crystal, symmetry, lab value, functional, remark, result
FeMg₅O₈Si, No. 71, -, HSE06, -, maximum magnetic moment on an individual atom 3.46 Bohr magnetons; spontaneous magnetization 0.00 T; min(E_non-FM) − EFM -4 meV per magnetic atom
Co₈Hf₆Sc₃, No. 139, -, r2SCAN, -, maximum magnetic moment on an individual atom 1.40 Bohr magnetons; spontaneous magnetization 0.27 T; magnitude of the spin polarization at the Fermi level 21 %; min(E_non-FM) − EFM 7 meV per magnetic atom
AlFe₁₄Si, No. 123, -, r2SCAN, -, maximum magnetic moment on an individual atom 2.81 Bohr magnetons; spontaneous magnetization 2.20 T; magnitude of the spin polarization at the Fermi level 36 %; min(E_non-FM) − EFM 100 meV per magnetic atom
Ge₄Hf₂ScSe₁₂V, No. 5, -, r²SCAN+rVV10, -, maximum magnetic moment on an individual atom 1.84 Bohr magnetons; spontaneous magnetization 0.00 T; magnitude of the spin polarization at the Fermi level 0.00 %; min(E_non-FM) − EFM -44.4 meV per magnetic atom
Ca₂O₈Ru₃, No. 160, -, r2SCAN, -, maximum magnetic moment on an individual atom 1.18 Bohr magnetons; spontaneous magnetization 0.00 T; min(E_non-FM) − EFM -27 meV per magnetic atom
B₆IrO₁₂, No. 148, -, r²SCAN+rVV10, -, maximum magnetic moment on an individual atom 1.12 Bohr magnetons; spontaneous magnetization 0.00 T; min(E_non-FM) − EFM -2 meV per magnetic atom
I₉Re₂W, No. 11, -, r²SCAN+rVV10, -, maximum magnetic moment on an individual atom 0.25 Bohr magnetons; spontaneous magnetization 0.00 T; min(E_non-FM) − EFM -9 meV per magnetic atom
Fe₅MgO₉, No. 2, -, HSE06, -, maximum magnetic moment on an individual atom 3.93 Bohr magnetons; spontaneous magnetization 0.00 T; min(E_non-FM) − EFM -179 meV per magnetic atom
N₃Ti₂V, No. 62, -, r2SCAN, -, maximum magnetic moment on an individual atom 1.48 Bohr magnetons; spontaneous magnetization 0.00 T; magnitude of the spin polarization at the Fermi level 0.00 %; min(E_non-FM) − EFM -128 meV per magnetic atom
L12 Ni3Pt, Pm-3m, "saturation moment per atom = 0.415 μB (Cu3Au type, 0 K, ordered state)", r2SCAN, -, maximum magnetic moment on an individual atom 0.90 Bohr magnetons; spontaneous magnetization 0.70 T; magnitude of the spin polarization at the Fermi level 76 %; min(E_non-FM) − EFM 82 meV per magnetic atom
FeGe₃, No. 2, -, r2SCAN, -, maximum magnetic moment on an individual atom 1.19 Bohr magnetons; spontaneous magnetization 0.00 T; magnitude of the spin polarization at the Fermi level 0.00 %; min(E_non-FM) − EFM -32 meV per magnetic atom
Co₂FePd₃, No. 123, -, r2SCAN, -, maximum magnetic moment on an individual atom 2.98 Bohr magnetons; spontaneous magnetization 1.11 T; magnitude of the spin polarization at the Fermi level 57 %; min(E_non-FM) − EFM 5 meV per magnetic atom
O3-cobalt dioxide, -, -, HSE06+D3, -, maximum magnetic moment on an individual atom 1.00 Bohr magnetons; spontaneous magnetization 0.00 T; min(E_non-FM) − EFM -23 meV per magnetic atom
Y2Ru3Ga, R-3m, -, r2SCAN, the magnetic order is undecided, maximum magnetic moment on an individual atom 0.85 Bohr magnetons; spontaneous magnetization 0.22 T; magnitude of the spin polarization at the Fermi level 15 %; min(E_non-FM) − EFM 3 meV per magnetic atom
Fe₇Mn₂Si₃, No. 164, -, r2SCAN, -, maximum magnetic moment on an individual atom 2.65 Bohr magnetons; spontaneous magnetization 0.00 T; magnitude of the spin polarization at the Fermi level 0.00 %; min(E_non-FM) − EFM -15 meV per magnetic atom
CoNiBeSi, P21, -, r2SCAN, the magnetic order is undecided, maximum magnetic moment on an individual atom 0.78 Bohr magnetons; spontaneous magnetization 0.28 T; magnitude of the spin polarization at the Fermi level 8 %; min(E_non-FM) − EFM 2 meV per magnetic atom
Ga₈Gd₂₄O₄₇, No. 6, -, r2SCAN, the magnetic order is undecided, maximum magnetic moment on an individual atom 6.87 Bohr magnetons; spontaneous magnetization 0.44 T; min(E_non-FM) − EFM -3 meV per magnetic atom
CoPt, No. 164, "CoPt (CuAuI type, P4/mmm): ordered moment = 1.6 μB (for Co, atomically ordered); CoPt (L1_0, P4/mmm): saturation magnetisation = 0.99 T (298 K)", r2SCAN, -, maximum magnetic moment on an individual atom 2.13 Bohr magnetons; spontaneous magnetization 0.00 T; magnitude of the spin polarization at the Fermi level 0.00 %; min(E_non-FM) − EFM -11.6 meV per magnetic atom
Co₃CrFeRhSi₂, No. 25, -, r2SCAN, -, maximum magnetic moment on an individual atom 3.09 Bohr magnetons; spontaneous magnetization 1.26 T; magnitude of the spin polarization at the Fermi level 100 %; min(E_non-FM) − EFM 74 meV per magnetic atom
Bi2CoO6, P42/mnm, -, r²SCAN+U, -, maximum magnetic moment on an individual atom 2.61 Bohr magnetons; spontaneous magnetization 0.00 T; magnitude of the spin polarization at the Fermi level 0.00 %; min(E_non-FM) − EFM -8.2 meV per magnetic atom
PaMnRu2, R-3m, -, r2SCAN, -, maximum magnetic moment on an individual atom 4.08 Bohr magnetons; spontaneous magnetization 0.74 T; magnitude of the spin polarization at the Fermi level 7 %; min(E_non-FM) − EFM 33 meV per magnetic atom
Bi₂Rh₂Sr, No. 129, -, r²SCAN+rVV10, the magnetic order is undecided, maximum magnetic moment on an individual atom 0.32 Bohr magnetons; spontaneous magnetization 0.00 T; magnitude of the spin polarization at the Fermi level 0.00 %; min(E_non-FM) − EFM -1 meV per magnetic atom
CSnTi₃, No. 221, -, r2SCAN, -, maximum magnetic moment on an individual atom 0.42 Bohr magnetons; spontaneous magnetization 0.00 T; magnitude of the spin polarization at the Fermi level 0.00 %; min(E_non-FM) − EFM -14 meV per magnetic atom
As₂CsMnNaO₆, No. 14, -, r²SCAN+U, -, maximum magnetic moment on an individual atom 4.07 Bohr magnetons; spontaneous magnetization 0.00 T; min(E_non-FM) − EFM -2 meV per magnetic atom